a-Si2N2O surface with 1.7 NH2 nm⁻², 3.4 OH nm⁻² and 3.4 NH nm⁻², reaction Hf(NMe2)4 → HfC8H24N4(H)* (in which the surface's O-H bond parts, with what it took from the surface in brackets; Hf(NMe2)4 = tetrakis(dimethylamido)hafnium), 1.18 nm² supercell by r2SCAN+rVV10 (remark: this method missed its lab check on barriers; from a constrained structure, not a true saddle; its edge-sharing tetrahedra may be unusually reactive; one patch of a glass that a learned potential made; the slab has a lower form) → apparent activation energy relative to the separated reactants -1.62 eV
a-In-Zn-O (cation ratio In:Zn = 1:2), O atom (bonded to 2 In and 2 Zn; 2.49 Å from the defect) at an O vacancy holding two H (charge 0; as two H on metals; the missing O was bonded to 2 In and 2 Zn; nearest metals Zn at 1.9 Å, In at 2.1 Å, In at 2.2 Å, Zn at 3.0 Å and Zn at 3.3 Å) by LAK on r2SCAN geometries (remark: such values missed their lab check; a learned potential made the glass) → ¹⁷O C_Q 1.88 MHz
gas-phase dissociative ionization e⁻ + WCl5(PMe3) → WCl5⁺ + PMe3 + 2 e⁻ by B2GP-PLYP-D3(BJ)//ωB97X-D3(BJ) (remark: not checked against measurements) → 0 K thermochemical threshold energy 10.15 eV
Pt⁺ + I + 2e⁻ channel of gas-phase PtI electron ionization by CCSD(T)//ωB97X-D3(BJ) (remark: not checked against measurements; includes a large, rough spin-orbit shift) → 0 K thermochemical threshold energy 11.35 eV
monoclinic hafnium oxide (P21/c, no. 14), N-for-O substitution complexed with Cu in an interstitial position, energetically preferred configuration in each charge state by HSE06 (remark: not checked against measurements) → lowest principal value of the force dipole tensor at defect charge q = 0 (positive when it dilates the crystal) 6.3 eV, intermediate principal elastic dipole component, charge 0 (sign convention: positive = expansive) 8.7 eV, largest principal value of the elastic dipole tensor in charge state 0 (positive for lattice expansion) 14.3 eV
H2O2 + GeHF(GeH3)2 → H2O + GeF(OH)(GeH3)2 (in water), solutes in molecular (undissociated) form, 1 M in pure water, implicit solvation only by DLPNO-CCSD(T)/CBS//B3LYP-D4 plus ωB97M-V/SMD solvation (remark: checked against only a few measurements) → Gibbs free energy of reaction at 25 °C -385.6 kJ/mol
interstitial hydrogen in amorphous indium gallium zinc oxide (In:Ga:Zn = 1:3:6), mean across sites by HSE06 (relaxed in HSE06) + transition-state theory with r2SCAN prefactors (remark: a learned potential made the glass; not checked against measurements) → base-10 logarithm of the transition-state-theory rate (per second) of the lowest-barrier proton migration step to another O, q = +1, 100 °C 4.5, base-10 logarithm of the transition-state-theory rate (per second) of the lowest-barrier proton migration step to another O, q = +1, 250 °C 7.0, base-10 logarithm of the transition-state-theory rate (per second) of the lowest-barrier proton migration step to another O, q = +1, 400 °C 8.4
amorphous Si3N4 with 4.3 NH2 and 4.3 NH per nm², carrying the product of Ru(tmm)(CO)3 → Ru(tmm)(CO)2* + CO, reaction Ru(tmm)(CO)2* + H2 → Ru(tmm)(CO)2(H2) (which leaves the surface), 1.16 nm² supercell by HSE06-D3(BJ)//r2SCAN+rVV10 (remark: not checked against measurements; its edge-sharing tetrahedra may be unusually reactive; one patch of a glass that a learned potential made; the slab has a lower form) → ΔE, separated reactants → adsorbed products 0.11 eV, reaction energy between isolated reactants and isolated products 0.94 eV, E_des of the gaseous product 0.83 eV
monoclinic (P21/c) HfO2 with Al on 6.25% of the cation sites and Nb on 6.25% of the cation sites, stress-free, one quasi-random Hf28Al2Nb2O64 cell by r2SCAN+rVV10 → effective coordination number (ECN) of Al 5.4, average bond distance of Al to its bonded neighbors 1.946 angstrom, effective coordination number (ECN) of Hf 6.6, average bond distance of Hf to its bonded neighbors 2.119 angstrom, effective coordination number (ECN) of Nb 6.5, average bond distance of Nb to its bonded neighbors 2.037 angstrom
wurtzite GaN (P63mc), N on Ga's site, charge +3, spin 1/2, about Cs symmetry, nucleus: N with 3 N at 1.30 to 1.39 Å, part of the defect, 2.92 Å from the atom with the most spin by PBEsol on HSE06 geometries → a_iso(¹⁴N) 1.63 MHz, dipolar hyperfine coupling T of ¹⁴N (A∥ = A_iso + 2T) 0.72 MHz, CQ(¹⁴N) -1.21 MHz, atomic spin population (Voronoi partitioning) 0.013 electrons
bare Ru(0001), surface Ru atom (bonded to H and 9 Ru, and to Si of the adsorbate; 0.1 Å above the adsorbate-free surface's top heavy atom; one of 3 alike) beside reacted SiH3Cl (split into ClSi (on Ru) and 3 × H (on Ru)), coverage 0.99 per nm² by PBEsol ΔSCF on r2SCAN+rVV10 geometries (remark: its lab check passed, but had no case like this; other products may be lower) → Ru 3d5/2 core-level binding energy relative to EF (calibrated against one experimental peak) 279.61 eV, Ru 3d5/2 binding energy shift relative to the substrate peak -0.38 eV
asymmetric 48.9° grain boundary (1 -4 0)/(-10 -2 7) (Σ51) in CsCl-type RhAl by r2SCAN + Landauer transport (remark: this method missed its lab check on pure metals' clean boundaries) → areal resistance 4.24 fΩ m², mean reflection coefficient for electrons arriving from the (1 -4 0) grain 66.5 %, mean reflection coefficient for electrons arriving from the (-10 -2 7) grain 63.7 %, Landauer conductance per unit area 0.1534 ×10¹⁵ S/m²
amorphous 2:1:2 indium-gallium-zinc oxide, O atom (bonded to 3 In and 1 Zn; 2.61 Å from the defect) at an O vacancy holding one H (charge -1; as H on metal; the missing O was bonded to 3 In and 1 Ga; nearest metals Ga at 1.6 Å, In at 2.2 Å, In at 2.4 Å, In at 2.5 Å and Ga at 3.4 Å) by r2SCAN (remark: such values missed their lab check; a learned potential made the glass; the structure isn't a minimum in HSE06; it may ionize in a larger cell; metals trap two of the electrons, and in HSE06 such forms are almost never as stable as charge +1) → ¹⁷O C_Q -1.52 MHz, electric-field-gradient (EFG) asymmetry η 0.67
a C dangling bond (backed by three Si) near the interface of nitrided SiO2 on 4H-SiC(11-20), 0.7 Å into the 4H-SiC from interface 2, total charge 0, reaction: C• + H2 → C-H + H by r2SCAN (remark: one path at one site in one model; only H's modes are counted; the same calculation in HSE06 missed its lab check) → ZPE correction to Ea,fwd with ordinary hydrogen (protium) -0.058 eV, zero-point energy correction to the forward activation energy, with deuterium -0.041 eV, zero-point vibrational energy correction to the reverse activation barrier, ordinary hydrogen (¹H) -0.051 eV, ZPVE correction to the reverse reaction barrier with D -0.036 eV, zero-point vibrational energy (ZPVE) correction to the energy of reaction, with H -0.007 eV, zero-point energy contribution to ΔE of reaction, with deuterium -0.005 eV
underdense amorphous InGaZnO4 of density 5.53 g/cm³, O atom (bonded to 1 In and 2 Ga; 2.73 Å from the defect) at an O vacancy holding two H (charge 0; as two H on metals; the missing O was bonded to 2 In and 2 Zn; nearest metals In at 2.0 Å, Zn at 2.2 Å, In at 2.3 Å, Zn at 2.5 Å and Zn at 3.5 Å) by r2SCAN (remark: not checked against measurements; a learned potential made the glass; with the core hole its sign may differ) → initial-state oxygen 1s core-electron binding energy minus its mean value in the film without defects 0.30 eV, ΔEB(O 1s, initial state) with respect to the same site in the defect-free cell -0.22 eV
gas-phase ion-pair formation e⁻ + tBu-amd → (CH3)3CNCNC(CH3)3⁺ + CH3⁻ + e⁻, parent molecule: the neutral radical of the N,N'-di-tert-butylacetamidinato ligand by r2SCAN-D4//ωB97X-D3(BJ) (remark: not checked against measurements) → 0 K thermochemical threshold energy 8.60 eV
gaseous bis(diethylamino)silane (SiH2(NEt2)2), Si atom (bonded to 2 H and 2 N), isolated molecular species by r2SCAN+rVV10 → interatomic distance between bonded Si and H atoms 1.49 angstrom, interatomic distance between bonded Si and N atoms 1.71 angstrom
pristine Mo(110) slab, band of the up-and-down vibration of H bonded to three Mo (mixed with the in-plane vibration of H bonded to three Mo; one mode per cell) at the reacting site before the step F* + H* → HF (earlier: HF dissociates at a bond to H), cell area 1.1 nm² by r2SCAN+rVV10 (remark: such values missed their lab check in r2SCAN+rVV10) → band position (harmonic approximation) 1164 cm^-1, harmonic freq. (deuterated, H → D) 823 cm^-1
iridium (Ir) (Fm-3m, no. 225) by r2SCAN+rVV10 → cohesive energy Ec 7.58 eV/atom [experimental value: Ir (fcc, Fm-3m): cohesive energy 165 kcal/mol (latent heat of sublimation)]
electron-impact dissociative attachment of ZrCl4(OH2) gas forming ZrCl3(OH2) and Cl⁻ by r2SCAN-D4//ωB97X-D3(BJ) (remark: not checked against measurements) → 0 K thermochemical threshold energy 1.24 eV
amorphous In-Ga-Zn oxide (In:Ga:Zn = 1:4:1), O atom (bonded to 1 In and 2 Ga; 2.75 Å from the defect) at an O vacancy (charge +2; the missing O was bonded to 1 In and 2 Ga; nearest metals Ga at 2.1 Å, Ga at 2.3 Å, Ga at 2.5 Å, In at 2.9 Å and Ga at 2.9 Å) by r2SCAN (remark: such values missed their lab check; a learned potential made the glass) → ¹⁷O C_Q 6.27 MHz, electric-field-gradient (EFG) asymmetry η 0.41
AlN(0001) with 75% of the surface Al atoms bearing NH2 and 25% bearing NH3, (ethylcyclopentadienyl)(pyrrolyl)ruthenium adsorbed, 1.00 nm² supercell by transition-state theory on HSE06-D3(BJ)//r2SCAN+rVV10 (remark: not checked against measurements; the polar slab has an unscreened field) → Arrhenius parameter Ea of molecular desorption at 250 °C 0.73 eV, log10 of the rate coefficient for molecular desorption in s⁻¹ at 150 °C 9.0, log10 of the rate coefficient for molecular desorption in s⁻¹ at 250 °C 10.7, log10 of the rate coefficient for molecular desorption in s⁻¹ at 350 °C 11.8, log10 of the rate coefficient for molecular desorption in s⁻¹ at 450 °C 12.6
polar orthorhombic (Pca21) Hf0.5Zr0.5O2 with Co on 6.25% of the cation sites and compensating vacancies on 3.12% of the O sites, stress-free, one quasi-random Hf15Zr15Co2O62 cell, uniform polarization reversal through the tetragonal structure by r2SCAN (remark: the same calculation in r2SCAN+rVV10 missed its lab check; the tetragonal structure is distorted; real films switch at far lower fields) → intrinsic coercive field from max. dE/dP along the path, forward switching 12.0 MV/cm, intrinsic coercive field from max. dE/dP along the path, backward switching 8.7 MV/cm
polar orthorhombic zirconia, Pt in an interstitial position by HSE06 (remark: this charge state isn't settled) → shortest Pt–O bond length, q = +5 1.97 angstrom, shortest Pt–O bond length, q = +4 1.97 angstrom, shortest Pt–O bond length, q = +2 1.97 angstrom, shortest Pt–O bond length, q = 0 1.95 angstrom, shortest Pt–Zr bond length, q = -4 2.43 angstrom